DFT results

formula  symmetry  system  theory  remark  result
monoclinic niobium vanadium carbide Nb₄VC₅  C2/m, No. 12  -  GGA-PBEsol  -  bulk modulus 313 GPa
cubic Mo-Co-Ga compound MoCoGa(110) slab  F4̄3m, No. 216  thickness t = 9.8 Å  HISS  -  calculated electronic band gap 0.00 eV
monoclinic Fe-Pd-Ni compound Fe₃PdNi₆(010) slab  P2₁/m, No. 11  thickness t = 8.1 Å  HSE06  -  net magnetization 1.47 μB/atom
monoclinic silver aluminum gallium telluride Ag₂AlGaTe₄  Pc, No. 7  -  SCAN+rVV10  doubtful: it includes the strain energy of another functional's geometry  excess enthalpy over a mechanical mixture of Pmn21 AgAlTe₂ and Pmn21 AgGaTe₂ -0.139 meV/atom
tetragonal strontium tin oxide Sr₂SnO₄  P4₂/ncm, No. 138  Si on the O site (site 1 of 3), substitution level 1/16  r²SCAN  -  average distance from the dopant site to its 2 nearest neighbors 2.166 Å; relative variation of the volume per atom 11.15 %
Ga6Al2N3As5  P1  neutral N vacancy (site 1 of 3), 32-atom cell, from the pure elements  r²SCAN  -  formation energy 1.78 eV
Chevrel-phase Mo₃Se₄  -  Ti on the Mo site, substitution level 1/12  vdW-DF-C09  doubtful: it includes the strain energy of another functional's geometry  energy of substitution -1.37 eV
monoclinic lithium zinc chloride LiZnCl₃  C2/m, No. 12  -  HSEsol  -  calculated widest band gap in the vicinity of the Fermi level 5.782 eV; calculated HOMO-LUMO gap 5.782 eV